Simulation summary

r2SCAN with HSE06's shift gives glassy 95SiO2·5BaO (remark: a learned potential made the glass) a calculated E_Tauc of 7.11 eV and a refractive index at 633 nm of 1.502. r2SCAN with HSE06's shift predicts that glassy 40.8B2O3·25.4GeO2·25.4SiO2·8.5ZnO (remark: a learned potential made the glass) has a calculated E_Tauc of 6.12 eV and a refractive index at 633 nm of 1.509. r2SCAN with HSE06's shift gives glassy Ge15Sb25Se60 (remark: a learned potential made the glass; this method failed a lab check: Tauc gap, between like materials) a calculated E_Tauc of 1.51 eV. r2SCAN with HSE06's shift predicts that glassy Hf0.92Lu0.08O0.784N0.784 (remark: a learned potential made the glass) has a calculated E_Tauc of 3.25 eV and a refractive index at 633 nm of 2.473. r2SCAN with HSE06's shift gives glassy 66.7SiO2·23.3Na2O·10K2O (remark: a learned potential made the glass) a calculated E_Tauc of 5.20 eV and a refractive index at 633 nm of 1.496. r2SCAN with HSE06's shift predicts that glassy Si0.8Ca0.15Al0.05O0.376N0.966 (remark: a learned potential made the glass) has a calculated E_Tauc of 4.77 eV and a refractive index at 633 nm of 1.918. r2SCAN with HSE06's shift gives glassy Sn9As50Sb9Te32 (remark: a learned potential made the glass; this method failed a lab check: Tauc gap, between like materials) a calculated E_Tauc of 0.371 eV. r2SCAN with HSE06's shift predicts that glassy 41.7ZnO·29.9GeO2·21.4WO3·7Ga2O3 (remark: a learned potential made the glass) has a calculated E_Tauc of 4.18 eV and a refractive index at 633 nm of 1.865. r2SCAN with HSE06's shift gives amorphous Si54B35Mg11 oxide (remark: a learned potential made the glass) a calculated E_Tauc of 7.50 eV and a refractive index at 633 nm of 1.476. r2SCAN with HSE06's shift predicts that glassy 85.1SiO2·14.9K2O (remark: a learned potential made the glass) has a calculated E_Tauc of 6.34 eV and a refractive index at 633 nm of 1.478. r2SCAN with HSE06's shift predicts that glassy 27.4La2O3·48.4TiO2·24.2BaO (remark: a learned potential made the glass) has a calculated E_Tauc of 4.60 eV and a refractive index at 633 nm of 2.051. r2SCAN with HSE06's shift predicts that glassy Ge8Si14Te42S36 (remark: a learned potential made the glass; this method failed a lab check: Tauc gap, between like materials) has a calculated E_Tauc of 0.884 eV. r2SCAN with HSE06's shift predicts that glassy Si0.5Al0.4B0.1O1.026N0.483 (remark: a learned potential made the glass) has a calculated E_Tauc of 5.53 eV and a refractive index at 633 nm of 1.717. r2SCAN with HSE06's shift predicts that glassy 75ZrO2·25La2O3 (remark: a learned potential made the glass) has a calculated E_Tauc of 5.21 eV and a refractive index at 633 nm of 2.115. r2SCAN with HSE06's shift gives amorphous Zr65Ti22Ta13 oxide (remark: a learned potential made the glass) a calculated E_Tauc of 4.46 eV and a refractive index at 633 nm of 2.240. r2SCAN with HSE06's shift predicts that glassy Ge14Sb28Se58 (remark: a learned potential made the glass; this method failed a lab check: Tauc gap, between like materials) has a calculated E_Tauc of 1.38 eV.